1. MgCo6P4 [P-6m2]: r2SCAN (remark: the magnetic order is undecided) largest local moment 0.49 μB, magnetic polarization J 0.19 T, abs((N_↑ − N_↓)/(N_↑ + N_↓)) at E$_{F}$ 27 %, energy gain of the FM state over the most stable alternative spin configuration 3 meV per magnetic atom
2. YCoSi$_{2}$ (yttrium cobalt silicide) [Cmcm], (101) surface, without spin polarization: r2SCAN work function Φ 4.30 eV
3. SrSiN$_{2}$ [P2$_{1}$/c]: r²SCAN+rVV10 shear modulus 39 GPa, Young's modulus of elasticity 104 GPa
4. ThCr2Si2-type SrCo2Si2 [I4/mmm], (001) surface, no spin: r2SCAN surface energy σ 1.16 J/m2
5. LaBiZnO4 [Pca21]: r²SCAN+rVV10 mean atomic volume 15.1 Å^3/atom
6. MgNi3Fe5Cr3O16 [Cm]: r2SCAN magnetization M 0.00 μB/atom
7. HfCo2Bi [P3]: r²SCAN+rVV10 ΔE$_{f}$ -0.22 eV per atom
8. MgZn$_{2}$Be$_{2}$Te$_{5}$ (magnesium zinc beryllium telluride) [Pna2$_{1}$]: r²SCAN+rVV10 mean atomic volume 26.6 Å^3/atom
9. CaAgTe$_{2}$ (calcium silver telluride) [P6$_{3}$/mmc]: r2SCAN largest local moment 0.15 μB, magnetic polarization J 0.00 T, abs((N_↑ − N_↓)/(N_↑ + N_↓)) at E$_{F}$ 0.00 %, energy gain of the FM state over the most stable alternative spin configuration -21 meV per magnetic atom
10. Ba$_{2}$Ir$_{2}$S$_{5}$ (barium iridium sulfide) [P3]: r2SCAN mean atomic volume 24.9 Å^3/atom
11. potassium cyanide (KCN) [R3m]: r2SCAN r2SCAN electronic dielectric constant 2.25
12. Cs$_{8}$CrO$_{5}$(N$_{3}$)$_{3}$F [C2], (100) surface, without spin polarization: r2SCAN (remark: may be polar) surface energy σ 0.17 J/m2
13. RuIrO$_{5}$ (ruthenium iridium oxide) [Cmc2$_{1}$]: r²SCAN+rVV10 density 8.01 g/cm³, cohesion energy 4.95 eV per atom, Fermi-level density of states 0.381 per eV per atom
14. Ni-Pt compound NiPt [P6$_{3}$/mmc]: r2SCAN density 15.88 g/cm³, E$_{hull}$ (compound itself excluded from the hull) 103 meV/atom, cohesion energy 5.20 eV per atom, Fermi-level density of states 1.62 per eV per atom
15. CsRbAu2 [Fm-3m]: r2SCAN ΔE$_{f}$ -0.33 eV per atom
16. Cu$_{3}$Os$_{4}$O$_{12}$ (copper osmium oxide) [P2/m]: r²SCAN+U density 9.40 g/cm³, E$_{hull}$ (compound itself excluded from the hull) 104 meV/atom, Fermi-level density of states 0.27 per eV per atom
17. ZnPdV$_{2}$O$_{6}$ (zinc palladium vanadium oxide) [C2/m]: r²SCAN+U density 5.31 g/cm³, E$_{hull}$ (compound itself excluded from the hull) 53 meV/atom, Fermi-level density of states 0.10 per eV per atom
18. GaSi3 [P-3m1]: r2SCAN ΔE$_{f}$ 0.14 eV per atom
19. tungsten diboride (WB$_{2}$) [Cmcm]: PBEsol magnetization M 0.00 μB/atom
20. α-berlinite aluminum orthophosphate: HSE06 calculated electronic band gap 7.81 eV; vs experiment: AlPO4 (phase not stated): optical gap = 8.1 eV
21. indium monoiodide (InI) [Cmcm], start: r²SCAN: GW (G0W0@r²SCAN) calculated electronic band gap 1.92 eV
22. Ti$_{3}$N$_{3}$Te [P4/mmm], without spin polarization: r2SCAN mean atomic volume 12.8 Å^3/atom
23. BiGaZrO$_{5}$ (bismuth gallium zirconium oxide) [P2$_{1}$/c]: r²SCAN+rVV10 density 7.32 g/cm³, E$_{hull}$ (compound itself excluded from the hull) 17 meV/atom, cohesion energy 5.73 eV per atom
24. NiHf$_{2}$O$_{5}$ (nickel hafnium oxide) [C2/m]: r²SCAN+U ΔE$_{f}$ -3.17 eV per atom
25. BaCu3Ga5 [P21/c]: r2SCAN density 6.82 g/cm³, E$_{hull}$ (compound itself excluded from the hull) 40 meV/atom, cohesion energy 3.39 eV per atom, Fermi-level density of states 0.25 per eV per atom
26. HoGaBr$_{6}$ (holmium gallium bromide) [P2$_{1}$/c]: r²SCAN+rVV10 (remark: 4f moments left out) magnetization M 0.00 μB/atom
27. Co3Ni4B3 [P63mc], (21-30) surface: r2SCAN surface energy σ 2.57 J/m2
28. rock-salt LaAs [Fm-3m], (100) surface: r2SCAN work function Φ 3.79 eV
29. CeScCdH$_{7}$ (cerium scandium cadmium hydride) [Immm]: r²SCAN+rVV10 calculated smallest direct gap 0.36 eV
30. Cu$_{2}$NiWS$_{6}$ (copper nickel tungsten sulfide) [P2$_{1}$]: r²SCAN+rVV10 ΔE$_{f}$ -0.48 eV per atom
31. Sc$_{2}$NbO$_{5}$ (scandium niobium oxide) [Pnnm], without spin polarization: r2SCAN calculated electronic band gap 0.81 eV
32. La$_{2}$SiN$_{2}$S$_{2}$ [C2/c]: r²SCAN+rVV10 magnetization M 0.00 μB/atom